Computed values

According to harmonic transition-state theory on r²SCAN+rVV10//rev-vdW-DF2, the decomposition of AlCl₃* to AlCl₂* + Cl* over aluminum-terminated Al₃Ti(110) with preadsorbed titanium (17.9 atoms/nm²) (A = 1.4 nm²) (remark: the same calculation in rev-vdW-DF2 missed its lab check on clean surfaces' barriers; the surface itself rearranges; may include the slab's own magnetism; the program warned about an electronic state; an adsorbed state may be short-lived; it may split as it lands; may be too fast, as any rise to the separated fragments isn't counted) has a log10(kf/s⁻¹) at 200 °C of 11.3, a log10(kf/s⁻¹) at 300 °C of 11.6 and a log10(kf/s⁻¹) at 400 °C of 11.7.
At the HSE06 level, Pᵢ in GaAs (charge state -1) (remark: from a small supercell, whose images affect the defect strongly) shows a 3rd shortest P–Ga interatomic distance of 3.02 Å, a spring constant for stretching between phosphorus and the 3rd closest gallium atom of 1.0 eV/Å², a distance between P and its 2nd closest neighboring As atom of 3.07 Å, a P–As stretching force constant for the 2nd nearest As atom of 1.5 eV/Å², a 3rd shortest P–As interatomic distance of 3.23 Å and a spring constant for stretching between phosphorus and the 3rd closest arsenic atom of 1.4 eV/Å².
According to r²SCAN on r²SCAN+rVV10 geometries, a Cl atom (bonded to Hf) of intact adsorbed HfCl4 on pristine hexagonal La₂O₃(0001) (coverage 0.83 × 10¹⁴ cm⁻²) has an atoms-in-molecules (AIM) charge on Cl in the ground state of -0.66 e.
At the HSE06 on r²SCAN geometries level, a Ga atom (bonded to 5 O; 3.55 Å from the defect) at an O vacancy holding one H (charge -1; as H on metal; the missing O was bonded to 1 Ga and 2 Zn; nearest metals Zn at 1.3 Å, Zn at 2.0 Å, Ga at 2.7 Å, Ga at 3.2 Å and Ga at 3.4 Å) in Ga-Zn-O in the amorphous phase (Ga:Zn at. ratio 1:2) (remark: such values missed their lab check; a learned potential made the glass; metals trap two of the electrons, and in HSE06 such forms are almost never as stable as charge +1) shows a nuclear quadrupole coupling constant C_Q of ⁷¹Ga of 8.4 MHz.
According to r2SCAN, an O vacancy holding one H in amorphous In-Sn-Zn oxide (In:Sn:Zn = 1:1:1) (mean over sites) (remark: a learned potential made the glass; not checked against measurements; leaves out levels buried in the valence band, so may be too shallow; some of its traps are shallow in r2SCAN, and may ionise in a larger cell) has a filled KS defect level referenced to the conduction-band minimum, charge -1 of -0.05 eV.
According to rev-vdW-DF2 on r²SCAN+rVV10 geometries, single Zr atom on freestanding h-BN monolayer with a 21.8° tilt grain boundary of pentagon-heptagon (5-7) pairs containing N-N bonds (remark: the same calculation in r2SCAN+rVV10 missed its lab check; the highest hop lies on one face, not in the crossing) has a saddle-point energy for passing through, measured from the free-atom limit of -0.80 eV and a transition-state energy for passing through the sheet, relative to an adatom on the pristine sheet of 0.29 eV.
According to r²SCAN+rVV10, the reaction N-ZrCl(NH2)2* + NH3 → N-Zr(NH2)3* + HCl (co-reactant's ligand exchange; following N-H* + ZrCl4 → N-ZrCl3* + HCl and then N-ZrCl3* + NH3 → N-ZrCl2(NH2)* + HCl and then N-ZrCl2(NH2)* + NH3 → N-ZrCl(NH2)2* + HCl; the grafted Zr is bonded to one N and three NH2 of the surface) on β-Si3N4(0001) with 6.0 NH2 and 6.0 NH per nm² (1.50 nm² cell) (remark: this method missed its lab check on barriers) has an energy barrier relative to the adsorbed reactants of 0.76 eV, an energy of the transition state with respect to the infinitely separated reactants of 0.27 eV, a reverse reaction barrier, measured from an intermediate of 0.74 eV and an overall kinetic barrier (largest E_later − E_earlier over all pairs of states, counting desorption) of 2.20 eV.
At the rev-vdW-DF2 level, the dissociation of adsorbed MoF₂ into adsorbed MoF and F on Mo/Si-terminated tetragonal MoSi₂(110) (remark: this method missed its lab check) shows a forward barrier Ea,fwd, referenced to the adsorbed reactant of 0.76 eV.
At the optB88-vdW//rev-vdW-DF2 level, splitting of chemisorbed SiH₂I into adsorbed SiH₂ and an iodine adatom on Si-terminated Mo₅Si₃(110) (remark: not checked against measurements) shows a reaction energy for separately adsorbed reactants and products of -0.46 eV.
At the rev-vdW-DF2 on r²SCAN+rVV10 geometries level, the reaction Si-Si + HCl → Si-Cl + H-Si of one molecule with one Si-Si bond in silicon-rich hydrogenated amorphous silicon nitride (SiN:H) with 13% H (modelled as Si52N56H16) (at one 2.41 Å bond picked as typical, with the attacked Si bonded to 1 H, 2 N and 1 Si, and the leaving Si to 3 N and 1 Si at angles of 107°, 110° and 111° to the bond) (remark: not checked against measurements; the glass is a bond-switching model) shows an energy of the pre-reaction complex relative to the gas-phase molecule and the bare glass of 1.59 eV.
At the DD-RSH-CAM level, Ge_Zn in ZnMgSe₂ in P4̄m2 (alloy with ordered site occupancies) (remark: a charge may not be stable) shows a charge-state transition level (+2/+1) referenced to the VBM of 1.79 eV, a charge-state transition level (+2/+1) under the CBM of 1.96 eV, a charge-state transition level (+1/0) referenced to the VBM of 1.99 eV and a charge-state transition level (+1/0) under the CBM of 1.76 eV.
According to r²SCAN+rVV10, the removal of one surface atom as TiI(g) on rearranged form of bare C54-TiSi2(001), after adsorbing 5.1 I per nm² (1.57 nm² cell) (remark: not checked against measurements; a rebuilt layer, which a real surface needn't reach; an upper bound) has a minimum removal energy over the sites sampled, any ligands coming from the surface of 6.18 eV.
According to HSE06 ΔSCF on r²SCAN+rVV10 geometries, a C atom (in C4H10N; bonded to 3 H and C; one of 2 alike) of reacted SiH2(NEt2)2 (split into C4H12NSi (on Si) and C4H10N (on Si)) on bare Si(100) p(2×2) surface with tilted dimers (coverage 0.42 × 10¹⁴ cm⁻²) (remark: not checked against measurements; other products may be lower) has a core-level C 1s binding-energy shift relative to C bonded to 3 H and C in gaseous SiH2(NEt2)2 of -0.75 eV.
At the HSE06 level, a Si dangling bond (backed by three Si, a centre of the Pb family) with added S near the interface of SiO₂ on a Si(001) substrate (model #3) (0.9 Å from interface 1 on the Si side) (remark: one site in one model; the passivant also bonds to other atoms; its rebonding leaves an atom further out short of a bond) shows a total spin magnetic moment (q = 0) of 1 μB, a S–Si bond length, the shortest bond of the S atom, in charge state 0 of 2.102 Å, a Q(S) from IAO analysis, charge state 0 of -0.40 e and a maximum on-site spin moment from Hirshfeld partitioning, on Si, charge state 0 of 0.56 μB.
At the r²SCAN+rVV10//rev-vdW-DF2 level, *Al(CH₃)₃Cl + *NiCl → *Al(CH₃)₂Cl + *Ni(CH₃)Cl on Al-terminated Ni₂Al₃(101̄1) (remark: this method puts whole depositions too far uphill) shows a reaction energy for separately adsorbed reactants and products of -0.54 eV.
At the HISS level, a Si dangling bond (backed by two C and one N) with added SH near the interface of nitrided SiO2 on 4H-SiC(11-20) (0.7 Å into the 4H-SiC from interface 1) (remark: one site in one model; the site was built around H, so may be tight; a lower structure may be missing; its depth differs with its charge; not checked against measurements) shows a passivation reaction energy (negative if exothermic) exchanging atoms with orthorhombic S8 and H2 molecules (Fermi level at mid-gap of 4H-SiC) of -2.10 eV and a ΔE_pass for H₂S → 1/2 H₂ passivation (exothermic < 0), EF at midgap of 4H-SiC of -1.60 eV.